{"compound": "Zn2FeTa2O8", "space_group": "C2/c, monoclinic", "method": "HSE06", "electronic permittivity": 4.24, "refractive index": 2.06, "birefringence": 0.074, "reflectance below the gap": 0.120, "electronic polarisability [Å³ per formula unit]": 18.3}
{"compound": "CuFeP2O7", "space_group": "P1, triclinic", "method": "PBEsol+U", "electronic permittivity": 4.39, "ionic permittivity": 9.38, "refractive index": 2.10, "birefringence": 0.055, "reflectance below the gap": 0.125, "electronic polarisability [Å³ per formula unit]": 15.2}
{"compound": "ordered TiSb0.5P0.5", "space_group": "P6_3/mmc, hexagonal", "method": "r²SCAN", "resistivity at 300 K (a) [μΩ cm]": 34, "resistivity at 300 K (c) [μΩ cm]": 27}
{"compound": "lithium gallium nitride", "space_group": "Ia-3, cubic", "method": "r²SCAN", "remark": "without LO-TO splitting", "top optical phonon [cm-1]": 760}
{"compound": "MAX-phase V2GaC", "system": "at 300 K", "method": "r²SCAN", "frequency below which heat is carried (50%) [cm-1]": 136, "frequency below which heat is carried (90%) [cm-1]": 266}
{"compound": "wurtzite beryllium telluride", "system": "at 300 K", "method": "r²SCAN", "median free path (heat carriers) [nm]": 140, "median speed (heat carriers) [km/s]": 2.2, "median lifetime (heat carriers) [ps]": 63}
{"compound": "α-magnesium sulfate", "system": "n-type carriers", "method": "HSE06 + SOC", "highest power factor over relaxation time (300 K) [×10¹⁰ W/(m K² s)]": 2.9, "highest power factor over relaxation time (600 K) [×10¹⁰ W/(m K² s)]": 8.2, "highest power factor over relaxation time (900 K) [×10¹⁰ W/(m K² s)]": 15}
{"compound": "TlBi2", "space_group": "P6/mmm, hexagonal", "method": "PBEsol + SOC", "plasma energy [eV]": 6.3, "root mean square Fermi speed [×10⁶ m/s]": 0.96, "coupling weighted logarithmic mean phonon energy [meV]": 4.1, "coupling weighted root mean square phonon energy [meV]": 5.3, "lambda times mean square phonon energy [meV²]": 43, "phonon energy below which half of lambda lies [meV]": 4.0}